Computed values

Formula  Space group  Case  experimental value  Method  Remark  Surface energy γ [J m⁻²]
Hf6AgSb2  P-62m  (10-10) surface, 6.7 Å film  -  HSE12s  doubtful: it includes the strain energy of another functional's geometry  1.80
Fe3Pt4Ni2  C2/m  (100) surface, 3.9 Å film  -  PBEsol  -  2.36
Fr5HF4  I4/m, #87  (001) facet, 6.1 Å film  -  r²SCAN  -  0.12
HfTi2C2N  P3m1, #156  (11-20) facet, 4.7 Å film  -  r²SCAN  -  3.72
Y3PtAl3Si2  P-62m, #189  (10-10) facet, 5.9 Å film  -  MS-B86bl  doubtful: it includes the strain energy of another functional's geometry  1.19
EuI2 (europous iodide)  Pnma, #62  (001) facet, 8.2 Å film  -  PET-OMat-S+D3(BJ) (machine-learned potential)  -  0.51
TiSe (titanium(II) selenide)  Pnma, #62  (110) facet, 4.5 Å film  -  PET-OMat-S (machine-learned potential)  -  0.92
Y2PtTe  R-3m, #166  (11-20) facet, 8.2 Å film  -  r2SCAN+D3(BJ)  -  1.16
ordered HfAs0.5P0.5  P63/mmc, #194  (11-20) facet, 5.5 Å film  -  PBEsol  -  1.92
Li3SmBi2  P-3m1, #164  (11-20) facet, 7.0 Å film  -  SevenNet-0 (machine-learned potential)  -  0.59
KHg2AlS4  I222  (001) surface, 12.7 Å film  -  r²SCAN  -  0.18
CrRu2  C2/m, #12  (001) facet, 6.0 Å film  -  BEEF-vdW  doubtful: it includes the strain energy of another functional's geometry  3.03
InGa2P3  C2/m, #12  (100) facet, 11.9 Å film  -  PBEsol  -  0.83
La3Ni4Si2  C2/m, #12  (010) facet, 4.0 Å film  -  HSE12  doubtful: it includes the strain energy of another functional's geometry  1.24
anatase titanium(IV) oxide  I41/amd, #141  (101) facet, 10.5 Å film  TiO2 (anatase, I41/amd): mean surface energy = 0.7 J/m²  r2SCAN+D3(BJ)-ATM  -  0.80
Sr2Mg6Sn3  P-62m, #189  (10-10) facet, 22.4 Å film  -  r2SCAN+rVV10  doubtful: it includes the strain energy of another functional's geometry  0.72
Sr2P  R-3m, #166  (11-20) facet, 4.5 Å film  -  vdW-DF  doubtful: it includes the strain energy of another functional's geometry  0.63
WAlO4  Cmmm  (010) surface, 13.3 Å film  -  HSE06  doubtful: it includes the strain energy of another functional's geometry  0.84
CoIn8  P-62m, #189  (10-10) facet, 13.5 Å film  -  PET-OMat-S (machine-learned potential)  -  0.34
TiTaSb  I4/mmm, #139  (001) facet, 21.4 Å film  -  PBEsol  -  0.92
ordered Ti2In0.5Ga0.5  C2/m, #12  (100) facet, 13.5 Å film  -  r2SCAN+SOC  -  2.34
LaIrAs2  R-3m, #166  (11-20) facet, 8.1 Å film  -  r2SCAN+SOC  doubtful: it includes the strain energy of another functional's geometry  1.15
HgIn4P4S  R3m, #160  (11-20) facet, 6.2 Å film  -  LDA  doubtful: it includes the strain energy of another functional's geometry  0.79
TiAl (titanium monoaluminide)  I41/amd, #141  (001) facet, 10.9 Å film  -  r²SCAN  -  1.76
CaMgGe  Pnma, #62  (100) facet, 11.1 Å film  -  HSE03+SOC  -  0.85
Cs2ZrCl4Br2  C2/m  (110) surface, 12.7 Å film  -  TM  doubtful: it includes the strain energy of another functional's geometry  0.14
Sc5Pt4Zn  P4/mmm, #123  (101) facet, 13.0 Å film  -  mBEEF  doubtful: it includes the strain energy of another functional's geometry  1.87
Zn2HfO4  Pbam, #55  (010) facet, 9.6 Å film  -  r²SCAN  -  0.54
ordered Mg0.5Cd0.5O  Pmmn, #59  (010) facet, 9.0 Å film  -  HSE06  -  0.67
Zr2RuGe2  P4/mbm, #127  (100) facet, 6.4 Å film  -  r²SCAN  -  2.01
Ba4Sr3Ca2  C2/m, #12  (110) facet, 12.5 Å film  -  PBEsol  -  0.43
Sc3In2Te6  C2/m, #12  (110) facet, 17.8 Å film  -  SG4  doubtful: it includes the strain energy of another functional's geometry  0.41